Computed values

crystal, symmetry, functional, remark, mixing enthalpy with respect to Pm-3m PtCu3 and Pm-3m NiCu3 [meV atom⁻¹]
Ni3PtCu12, Im-3m, BEEF-vdW, doubtful: it includes the strain energy of another functional's geometry, 5.394